{"formula": "cubic AsGa", "case": "Ga vacancy paired with an interstitial H atom (V_{Ga}–H_{i}), total magnetic moment 1 μB for q = -1 and 0 μB for q = -2", "xc": "DFT-HSE06", "remark": "such values missed their lab check", "full width at half maximum of the emission band at 0 K for electron capture at charge -1 [eV]": 0.12, "spectral width of the emission at T = 0 K (h⁺ capture, initial q = -2) [eV]": 0.09}
{"formula": "wurtzite GaN", "sg": "P6_3mc, no. 186", "case": "Be-for-Ga substitution paired with a F-for-N substitution (BeGa–FN), total magnetic moment 1 μB for q = 0 and 0 μB for q = -1", "xc": "DFT-r2SCAN", "remark": "one charge is never the lowest (negative U); such values missed their lab check", "spectral width of the emission at T = 0 K (h⁺ capture, initial q = -1) [eV]": 0.44}
{"formula": "4H-SiC", "sg": "P63mc", "case": "vacancy of Si next to interstitial F, on the quasi-cubic site of Si, net spin 1 μB at charge -2 and 0 μB at charge -3", "xc": "DFT-r2SCAN", "remark": "such values missed their lab check", "spectral width of the emission at T = 0 K (h⁺ capture, initial q = -3) [eV]": 0.28}
{"formula": "Si-I", "case": "substitutional B paired with substitutional Pt (BSi–PtSi), total magnetic moment 0 μB for q = +1 and 1 μB for q = 0", "xc": "DFT-HSE06", "remark": "such values missed their lab check", "full width at half maximum of the emission band at 0 K for electron capture at charge +1 [eV]": 0.10, "spectral width of the emission at T = 0 K (h⁺ capture, initial q = 0) [eV]": 0.09}
{"formula": "alpha-quartz O2Si", "case": "N-for-O substitution paired with an interstitial Li atom (N_{O}–Li_{i}), total magnetic moment 1 μB for q = +1 and 0 μB for q = 0", "xc": "DD-r²SCAN", "remark": "such values missed their lab check", "full width at half maximum of the emission band at 0 K for electron capture at charge +1 [eV]": 0.73, "spectral width of the emission at T = 0 K (h⁺ capture, initial q = 0) [eV]": 0.73}
{"formula": "monoclinic HfO2", "sg": "P2_1/c, no. 14", "case": "Hf vacancy paired with the O vacancy (VHf–VO), O site in a shell of 3 Hf, mean radius 2.08 Å, charge states +2 and +1 with net moments of 2 μB and 1 μB respectively", "xc": "HISS", "remark": "such values missed their lab check", "full width at half maximum of the emission band at 0 K for electron capture at charge +2 [eV]": 0.61}
{"formula": "alpha-Al2O3", "sg": "R-3c", "case": "As on Al's site, net spin 0 μB at charge +2 and 1 μB at charge +1", "xc": "HISS", "remark": "one charge is never the lowest (negative U); such values missed their lab check", "full width at half maximum of the emission band at 0 K for electron capture at charge +2 [eV]": 1.02, "spectral width of the emission at T = 0 K (h⁺ capture, initial q = +1) [eV]": 0.90}
{"formula": "HfO4Zr", "sg": "Pc, no. 7", "case": "Au-for-Hf substitution (AuHf), overall spin moment 1 μB when the defect charge is -4, 0 μB when it is -5, metastable arrangement when it is -4", "xc": "DFT-HSE06", "remark": "one charge is never the lowest (negative U); it has rearranged away from the named sites; an unsure charge correction; the host also self-traps holes; such values missed their lab check", "spectral width of the emission at T = 0 K (h⁺ capture, initial q = -5) [eV]": 0.46}